## Hf6CoAl2 in #189
r2SCAN, from the Fermi surface results
average plasma frequency ωp: 3.60 eV

## CaYSi2 in Amm2
r2SCAN, from the Fermi surface results
average plasma frequency ωp: 3.22 eV

## LaCuP2 in #129
r2SCAN+rVV10, from the Fermi surface results
average plasma frequency ωp: 5.00 eV

## CaTe2Br in #63
r2SCAN+rVV10, from the Fermi surface results
average plasma frequency ωp: 6.52 eV

## Ba2Nb5O9 in P4/mmm
r2SCAN, from the Fermi surface results
average plasma frequency ωp: 3.05 eV

## Hf3Ta3CoTe2 in #189
r2SCAN+rVV10, from the Fermi surface results
average plasma frequency ωp: 2.70 eV

## ScNi2Si2 in #139
PBE, from the Fermi surface results
average plasma frequency ωp: 4.92 eV

## CrB-type zirconium monosilicide
r2SCAN, from the Fermi surface results
average plasma frequency ωp: 3.64 eV

## NaSc4Se5 in #160
r2SCAN+rVV10, from the Fermi surface results
average plasma frequency ωp: 2.82 eV

## YRh3Si2 in #74
r2SCAN+rVV10, from the Fermi surface results
average plasma frequency ωp: 2.71 eV

## MnPd2Te in #225
r2SCAN, from the Fermi surface results
average plasma frequency ωp: 2.17 eV

## ScTa3C4 in #221
r2SCAN, from the Fermi surface results
average plasma frequency ωp: 6.36 eV